DFT results

LiP₃O₈ (space group C2/m, #12) by LDA => calculated bandgap 4.5 eV
FeRhPt₄ (space group Amm2, #38) by r2SCAN => ρ_calc 17.59 g cm⁻³, average nearest-neighbor distance 2.740 angstrom, lattice constant a 4.490 angstrom, unit-cell parameter b 8.265 angstrom, cell length c 4.779 angstrom, average distance from the Pt site to its 12 nearest neighbors 2.756 angstrom
Pu2Pt2Sn (space group P4/mbm) by LDA (VWN) => magnetic moment 2.0 Bohr magnetons per atom
NbO (space group Pm3̄m, #221), +6.75% shear strain between [001] and [110] by r2SCAN => N(E) within ~0.2 eV of EF 0.370 states/eV per atom, total energy per atom referenced to zero strain 21.17 meV atom⁻¹, shearing stress (τ) 7.974 GPa